GGA-PBEsol run on Nb5Te4 (space group I4/m) finished: ΔE_f = -0.4 eV/atom
r²SCAN run on monoclinic WFe3B4 (space group Pc, #7) finished: ΔE_f = -0.2 eV/atom
GGA-PBEsol run on orthorhombic GaZn3Mo2Ta4 (space group Amm2, #38) finished: ΔE_f = 0.0 eV/atom
HSE06 run on monoclinic BiSn2AgNi3 (space group Cm, #8) (remark: doubtful: it includes the strain energy of another functional's geometry) finished: ΔE_f = 0.0 eV/atom
rVV10 run on monoclinic ordered In0.5Al0.5Cl3 (space group C2, #5), two-dimensional structure, 1 layer finished: ΔE_f = -1.4 eV/atom
PET-OMat-S (machine-learned potential) run on SnGeSi14C4 (space group Pm) finished: ΔE_f = 0.3 eV/atom
r²SCAN run on Fe2CoNi3 (space group P-3m1) (remark: doubtful: it includes the strain energy of another functional's geometry) finished: ΔE_f = 0.0 eV/atom
MACE-MPA-0 (machine-learned potential) run on monoclinic WV2Si5Ge (space group C2, #5) finished: ΔE_f = -0.4 eV/atom
r²SCAN run on In3GaAl4Sb8 (space group Pm) finished: ΔE_f = -0.2 eV/atom
r²SCAN run on monoclinic AuAg4Pd5Mg2 (space group Cm, #8) finished: ΔE_f = -0.3 eV/atom
LDA run on trigonal ordered Sn0.375Si0.625 (space group P3m1, #156) (remark: doubtful: it includes the strain energy of another functional's geometry) finished: ΔE_f = 0.2 eV/atom
GGA-PBEsol run on tetragonal BiSnIn (space group I4mm, #107) finished: ΔE_f = 0.0 eV/atom
HSE06 run on trigonal Co3Si2Ge (space group P-3m1, #164) (remark: doubtful: it includes the strain energy of another functional's geometry) finished: ΔE_f = -0.2 eV/atom
r²SCAN run on Sr2PdO4 (space group Pbam) finished: ΔE_f = -2.0 eV/atom
GGA-PBEsol run on cubic Fe3As (space group Pm-3m, #221) finished: ΔE_f = 0.0 eV/atom
SevenNet-l3i5 (machine-learned potential) run on Na5HCl4 (space group I4/mmm) finished: ΔE_f = -1.5 eV/atom
HSE06 run on hexagonal FeV3Hf2 (space group P6_3/mmc, #194) (remark: doubtful: it includes the strain energy of another functional's geometry) finished: ΔE_f = 0.1 eV/atom
SevenNet-l3i5 (machine-learned potential) run on orthorhombic SnCaSrO4 (space group Cmcm, #63) finished: ΔE_f = -2.3 eV/atom
MACE-MPA-0 (machine-learned potential) run on orthorhombic Ir6Co2Rh (space group Immm, #71) finished: ΔE_f = 0.0 eV/atom
r²SCAN run on OsIn3 (space group P42/mnm) finished: ΔE_f = -0.1 eV/atom
r2SCAN+SOC run on HfPd5Cu2 (space group I4/mmm) (remark: doubtful: it includes the strain energy of another functional's geometry) finished: ΔE_f = -0.5 eV/atom
r2SCAN+rVV10 run on monoclinic Sc2Fe2CSn2 (space group C2/m, #12) finished: ΔE_f = -0.4 eV/atom
r²SCAN run on monoclinic Ga6InN4Sb3 (space group Cm, #8) finished: ΔE_f = -0.1 eV/atom
r²SCAN run on monoclinic AlSbO4 (space group C2/m, #12) finished: ΔE_f = -2.3 eV/atom